Computed values

Task: estimate the PET-OMat-S (machine-learned potential) result for neptunium (100) [P4/nmm] (4.6 Å slab).
Answer: surface energy per unit area 1.53 J m⁻²

Task: estimate the DFT-HSE06 result for RuNiCuAl₂ (100) [I4mm] (7.4 Å slab) (remark: doubtful: it includes the strain energy of another functional's geometry).
Answer: surface energy per unit area 2.43 J m⁻²

Task: estimate the DFT (LDA) result for Pb₅HgTe₆ (010) [C2/m] (20.3 Å slab) (remark: doubtful: it includes the strain energy of another functional's geometry).
Answer: surface energy per unit area 0.44 J m⁻²

Task: estimate the DFT-r2SCAN result for MgHfAs₂ (112̄0) [R3m] (3.8 Å slab).
Answer: surface energy per unit area 0.73 J m⁻²

Q: What does DFT-HSE06 give for the (10-11) surface of Sc4HfAl2 [R-3m] (8.2 Å film) (remark: doubtful: it includes the strain energy of another functional's geometry)?
A: The surface energy per unit area is 1.53 J m⁻².

Task: estimate the PET-OMat-S+D3(BJ) (machine-learned potential) result for BaCdS₂ (001) [Pnma] (6.9 Å slab).
Answer: surface energy per unit area 0.61 J m⁻²

Task: estimate the PET-OMAD-S (machine-learned potential) result for CdHg₂SSe₂ (100) [Cmc2₁] (19.2 Å slab).
Answer: surface energy per unit area 0.16 J m⁻²

Task: estimate the SevenNet-0 (machine-learned potential) result for Y₂Ta₂C₃ (001) [C2/m] (10.9 Å slab).
Answer: surface energy per unit area 1.26 J m⁻²